Calculations on Ca3MnO4 (space group C2/m) with r2SCAN + SOC yield a Mn orbital moment for magnetization along [0.18 −0.03 1] of 0.002 Bohr magnetons and a Mn orbital moment for magnetization along [1 −0.20 −0.35] of 0.002 Bohr magnetons.
Calculations on Ta7Ir6 (space group R-3m) with DFT-r2SCAN yield an electric field gradient V_zz at Ir of -18.3 ×10²¹ V/m², an EFG asymmetry (Ir) of 0.20, a modulus of the iridium nuclear quadrupole coupling e²Qq/h of 361 MHz and a highest Ir NQR frequency of 182 MHz.
With r2SCAN with hybrid band edges, we obtain for a Nb0.6Hf0.4O1.4N0.6 gate dielectric on GaN (remark: a learned potential made the glass; this method missed its lab check) a hole tunneling barrier of 0.036 eV.
Calculations on VFeSb (space group P-3m1) with DFT-r2SCAN yield a minimum iron–antimony bond distance d_min of 2.59 Å, a minimum vanadium–iron bond distance d_min of 2.61 Å and a minimum vanadium–antimony bond distance d_min of 2.82 Å.
Calculations on Mn2(SO4)(OH)2 (space group C2/c) (at 300 K) with r2SCAN+U yield a four-phonon share of heat-carrying phonon scattering in per cent of 12 and an off-diagonal contribution to lattice thermal conductivity in percent of 14.
Calculations on KGdTeSe (space group R3m) with r2SCAN + SOC yield an anisotropy constant K of 0.23 MJ/m³ and a magnetic anisotropy energy (MAE) of 0.18 meV per magnetic atom.
Calculations on Rb2BiF6 (space group P2_1/c) with DFT-HSE06 yield a calculated lowest direct bandgap of 1.54 eV and a calculated band gap with SOC of 1.51 eV.
Calculations on Ru5AuAl6 (space group Immm) with DFT-r2SCAN yield an electric field gradient V_zz at Au of -9.25 ×10²¹ V/m², an EFG asymmetry (Au) of 0.84, a modulus of the gold nuclear quadrupole coupling e²Qq/h of 122 MHz and a highest Au NQR frequency of 68.0 MHz.
Calculations on a W substitutional on Ta in titanite-type CaAlTaO5 with r2SCAN with HSE06 band edges (remark: further charges may be stable) yield a (+/0) CTL above the VBM of 4.05 eV, a (+/0) CTL below the CBM of 1.50 eV, a (0/-) CTL above the VBM of 4.65 eV, a (0/-) CTL below the CBM of 0.89 eV, a (-/2-) CTL above the VBM of 5.30 eV and a (-/2-) CTL below the CBM of 0.24 eV.
Calculations on MnCuAu (space group I4mm) with r2SCAN + SOC yield a Mn orbital magnetic moment (spin quantization axis along c) of 0.010 Bohr magnetons and a manganese orbital moment m_orb for S ∥ a of -0.003 Bohr magnetons.
Calculations on A-site-ordered perovskite CaCu3Mn4O12 with DFT-r2SCAN yield a spin wave stiffness D of 150 meV Å² and an A_ex of 2.9 pJ/m.
With DFT-r2SCAN, we obtain for Sr2YbReO6 (space group Fm-3m) an electronic density of states at the Fermi level N(E_F) of 0.51 per eV per atom.
With r2SCAN + SOC, we obtain for MnIr4 (space group I4/m) a manganese orbital moment m_orb for S ∥ a of 0.084 Bohr magnetons.
With DFT-r2SCAN, we obtain for the 197Au Mössbauer spectrum of Cu4AuGe (space group Imma) an electric quadrupole splitting at the gold nucleus of -0.84 mm/s, an electric field gradient V_zz at Au of -7.85 ×10²¹ V/m² and an EFG asymmetry (Au) of 0.25.
Calculations on the 197Au Mössbauer spectrum of La3Au2Sn4 (space group C2/m) with DFT-r2SCAN yield an electric quadrupole splitting at the gold nucleus of 2.44 mm/s, an electric field gradient V_zz at Au of 22.5 ×10²¹ V/m² and an EFG asymmetry (Au) of 0.36.
Calculations on holes in C3H3KO3 (space group P21/c) with r2SCAN + SOC (remark: The holes are so heavy that they may hop rather than move in bands, which the calculation assumes) yield a thermoelectric power at 900 K and a carrier density of 1e+18 cm⁻³ of 822 μV K⁻¹, a thermoelectric power at 900 K and a carrier density of 1e+19 cm⁻³ of 623 μV K⁻¹, a thermoelectric power at 900 K and a carrier density of 1e+20 cm⁻³ of 424 μV K⁻¹ and a thermoelectric power at 900 K and a carrier density of 1e+21 cm⁻³ of 223 μV K⁻¹.